ordered Ge0.25Si0.75 [P-4m2] was studied in G0W0 from r2SCAN, with spin-orbit coupling where it matters, at 300 K, where its conduction-band density of states mass from G₀W₀ equals 0.38 mₑ.
chalcopyrite MgSiP2 [I-42d] was studied in DFT-r2SCAN, where its lattice contribution to the thermal conductivity along a at 300 K (Boltzmann transport, r2SCAN functional) equals 26.58 W/mK, its r2SCAN lattice thermal conductivity κ_L in the b direction at 300 K from the phonon Boltzmann equation equals 26.58 W/mK, its c-axis lattice thermal conductivity at 300 K from the Boltzmann transport equation with r2SCAN equals 26.00 W/mK, its r2SCAN BTE mean free path Λ_50 at 50% thermal conductivity accumulation at 300 K equals 201.7 nm, its isotope-pure κ_ph at T = 300 K, averaged over directions (BTE, r2SCAN) equals 27.00 W/mK and its fractional four-phonon contribution to the inverse lifetime of heat-carrying phonons at 300 K from Boltzmann transport theory at the r2SCAN level equals 6.0 %.
Zr3Ba8Sb4O24 [I4/mmm] was studied in DFT-r2SCAN, where its magnetic moment per atom equals 0.00 μB/atom.
Within r2SCAN+rVV10, Sc2GeO5 [C2/c] is found to have a density of 4.00 g/cm^3, a decomposition energy ΔE_d (compound minus competing phases) of 15 meV per atom and an E_coh of 6.51 eV/atom.